DFT results

CrPt6Zr (space group P4/mmm, #123) by r2SCAN → V/N 16 Å³/atom
C14H8N2O4 (space group Pc, #7) by r2SCAN+rVV10 → 2p orbital population per C atom (occupied states) 2.6, centre of gravity of the occupied C 2p states with respect to the top of the valence band -4.78 eV, 1s orbital population per H atom (occupied states) 0.7, centre of gravity of the occupied H 1s states with respect to the top of the valence band -5.55 eV, 2p orbital population per O atom (occupied states) 4.6, centre of gravity of the occupied O 2p states with respect to the top of the valence band -3.06 eV
C10H14Cu2I2N4Se2 (space group P2_1/c, #14) by r2SCAN+rVV10 → theoretical electronic band gap 2.6 eV
hafnium tetrafluoride (space group P2_1/c, #14) by r2SCAN → average QTAIM atomic volume of Hf 9.2 Å3, average QTAIM atomic volume of F 12.4 Å3
vanadium pentoxide (space group P1, #1) by r2SCAN+rVV10 → in-plane electron effective mass 1.4 m0, DOS effective mass md* of the conduction band 4.5 m0, effective density of states for electrons at room temperature 2.4e+20 per cm³, energy of the next conduction band above the lowest one 0.35 eV, effective mass of a hole (m*h) 4.5 m0, hole effective mass parallel to the layers 3.7 m0
Rb3Bi2Br3Cl6 (space group P321) by r2SCAN+rVV10 shifted to the HSE06 gap → absorption threshold for vertical transitions at α = 1 μm⁻¹ 3.73 eV, theoretical absorption edge offset above Eg 0.04 eV, absorption threshold for vertical transitions at α = 10 μm⁻¹ 3.97 eV, direct absorption coefficient at 589 nm 0.00 per μm, theoretical maximum power conversion efficiency of a 0.5 μm thick solar cell from direct absorption 0.4 %
AuRbS3Zr (space group P2_1/m, #11) by r2SCAN+rVV10 → 4p orbital population per Rb atom (occupied states) 6.0, centre of gravity of the occupied Rb 4p states with respect to the top of the valence band -11.32 eV, 5d orbital population per Au atom (occupied states) 9.5, centre of gravity of the occupied Au 5d states with respect to the top of the valence band -4.50 eV, 4d orbital population per Zr atom (occupied states) 2.6, 3p orbital population per S atom (occupied states) 4.8
CsCu2TaSe4 (space group Ama2) by r2SCAN+rVV10 → V/N 27 Å³/atom
CuF4Li (space group P2_1/c, #14) by r2SCAN → E_above_hull 56 meV atom⁻¹, atomization energy per atom 3.63 eV atom⁻¹, mass density 3.69 g/cm^3
O6Sr2WY (space group C2/m, #12) by r2SCAN+U → shear modulus 61.4 GPa, elastic modulus (E) 162 GPa, lateral contraction ratio ν 0.32, mass density 6.44 g/cm^3, incompressibility K 148 GPa, Ranganathan–Ostoja-Starzewski anisotropy index 0.78
CuO5S2 (space group C2/c, #15) by r2SCAN+rVV10 → net spin moment 0.0 μ_B/atom
praseodymium diphosphide (space group P2_1/c, #14) by r2SCAN → optical absorption per unit volume of a small spherical particle in water between 400 and 700 nm 7.4 μm²/μm³, optical absorption per unit volume of a small spherical particle in water between 700 and 1350 nm 1.5 μm²/μm³
quadruple perovskite PrCu3Mn4O12 (space group Im-3) by r2SCAN+U → imaginary part of the interband dielectric function at 3 eV 6.1, imaginary part of the interband dielectric function at 5 eV 6.0
C14H18N4O3 (space group P-1) by HSE06 → theoretical Eg (direct) 4.34 eV, theoretical band gap in the presence of spin-orbit coupling 4.31 eV
FO4PPu (space group Pnma, #62) by r2SCAN → dNN(P–O) 1.51 angstrom, dNN(Pu–O) 2.20 angstrom, dNN(Pu–F) 2.27 angstrom
Ag2F7Hf (space group C2/c, #15) by r2SCAN → dE_g/dP -7.0 meV/GPa, theoretical band gap volume deformation potential 0.44 eV, theoretical dE_g^dir/d ln V -0.56 eV, d ln M/d ln V 0.06, incompressibility K 62.9 GPa